Calculated properties

## Rh2HfSi [Cmcm, #63]
DFT (r2SCAN) results
N(E_F) including spin-orbit coupling: 0.52 per eV per atom
spin-orbit-corrected cohesive energy E_coh: 6.33 eV atom⁻¹

## Ti5B2Sb [I4/mcm, #140]
DFT (r2SCAN) results
N(E_F) including spin-orbit coupling: 0.88 per eV per atom

## ZrTiCuAu [P4mm, #99]
DFT (r2SCAN) results
N(E_F) including spin-orbit coupling: 0.57 per eV per atom

## Rh2Ir [I4/mmm]
DFT (r2SCAN) results
N(E_F) including spin-orbit coupling: 1.04 per eV per atom
spin-orbit-corrected cohesive energy E_coh: 5.66 eV atom⁻¹

## HfFe4Ga [F-43m, #216]
DFT (r2SCAN) results
N(E_F) including spin-orbit coupling: 0.83 per eV per atom

## Ag3Sb4F24 [I-43d, #220]
DFT (r2SCAN) results
N(E_F) including spin-orbit coupling: 0.39 per eV per atom

## MgTa3Ru4 [Pmmm, #47]
DFT (r2SCAN) results
N(E_F) including spin-orbit coupling: 0.37 per eV per atom
spin-orbit-corrected cohesive energy E_coh: 6.54 eV atom⁻¹

## La2IrCu3 [Fmmm, #69]
DFT (r2SCAN) results
N(E_F) including spin-orbit coupling: 0.56 per eV per atom
spin-orbit-corrected cohesive energy E_coh: 4.64 eV atom⁻¹

## SmCoSb2 [P4/nmm, #129]
DFT (r2SCAN) results
remark: 4f levels left out
N(E_F) including spin-orbit coupling: 0.40 per eV per atom

## SrIrIn [Pnma, #62]
DFT (r2SCAN) results
N(E_F) including spin-orbit coupling: 0.47 per eV per atom

## CuI3 [P-1]
r2SCAN+rVV10 results
N(E_F) including spin-orbit coupling: 0.23 per eV per atom

## PbMn4S8 [R-3m, #166]
DFT (r2SCAN) results
N(E_F) including spin-orbit coupling: 0.43 per eV per atom

## Y8Sn5Ge [I-4, #82]
DFT (r2SCAN) results
N(E_F) including spin-orbit coupling: 0.10 per eV per atom

## Ti3NiBi [P21/m, #11]
DFT (r2SCAN) results
N(E_F) including spin-orbit coupling: 0.56 per eV per atom

## Mg2HfNb3N6 [C2/m, #12]
DFT (r2SCAN) results
N(E_F) including spin-orbit coupling: 0.28 per eV per atom
spin-orbit-corrected cohesive energy E_coh: 6.16 eV atom⁻¹

## DyCoSn2 [P-1]
DFT (r2SCAN) results
remark: 4f levels left out
N(E_F) including spin-orbit coupling: 0.29 per eV per atom

## NiInZrTe3 [P21/m, #11]
r2SCAN+rVV10 results
N(E_F) including spin-orbit coupling: 0.41 per eV per atom

## Hf3Pt12In [P4/mmm, #123]
DFT (r2SCAN) results
N(E_F) including spin-orbit coupling: 0.30 per eV per atom

## Zr3CoSn2 [Pnma]
DFT (r2SCAN) results
N(E_F) including spin-orbit coupling: 0.57 per eV per atom

## TlCuMnS3 [P21/m]
DFT (r2SCAN) results
N(E_F) including spin-orbit coupling: 0.32 per eV per atom

## VPd6Au2 [P-62m, #189]
DFT (r2SCAN) results
N(E_F) including spin-orbit coupling: 0.48 per eV per atom

## La2Am [R-3m, #166]
DFT (r2SCAN) results
N(E_F) including spin-orbit coupling: 1.12 per eV per atom

## SrAu8Bi3 [P3m1]
DFT (r2SCAN) results
N(E_F) including spin-orbit coupling: 0.27 per eV per atom

## CrCo5Pt6 [Immm]
DFT (r2SCAN) results
N(E_F) including spin-orbit coupling: 0.68 per eV per atom
spin-orbit-corrected cohesive energy E_coh: 4.96 eV atom⁻¹

## Ti4GaSn [P-6m2]
DFT (r2SCAN) results
N(E_F) including spin-orbit coupling: 0.61 per eV per atom

## In3SnBi4 [C2/m, #12]
r2SCAN+rVV10 results
N(E_F) including spin-orbit coupling: 0.47 per eV per atom

## ScSb [P63/mmc, #194]
r2SCAN+rVV10 results
N(E_F) including spin-orbit coupling: 0.17 per eV per atom

## Ga2Sn3 [I4/mmm, #139]
DFT (r2SCAN) results
N(E_F) including spin-orbit coupling: 0.46 per eV per atom

## Hf2NiPt5 [Pbam, #55]
DFT (r2SCAN) results
N(E_F) including spin-orbit coupling: 0.06 per eV per atom
spin-orbit-corrected cohesive energy E_coh: 6.33 eV atom⁻¹

## Th3Tl5 [Cmcm, #63]
DFT (r2SCAN) results
N(E_F) including spin-orbit coupling: 0.54 per eV per atom

## Hf3NiAl3Si2 [P-62m]
DFT (r2SCAN) results
N(E_F) including spin-orbit coupling: 0.51 per eV per atom
spin-orbit-corrected cohesive energy E_coh: 5.41 eV atom⁻¹

## Sc3Sn7 [Cmmm, #65]
DFT (r2SCAN) results
N(E_F) including spin-orbit coupling: 0.37 per eV per atom